DFT results

When the (010) surface of HfRhSi [Pnma] (7.8 Å film) is calculated with HSE06, the density of states within about 0.2 eV of the Fermi energy is 0.538 states/eV per atom. When a neutral Ti-site vacancy (site 3 of 3) in HfTi6SiC4 [P-6m2, No. 187] (48-atom cell, from the pure elements) is calculated with optB88-vdW (remark: doubtful: it includes the strain energy of another functional's geometry), the defect formation energy is 7.24 eV.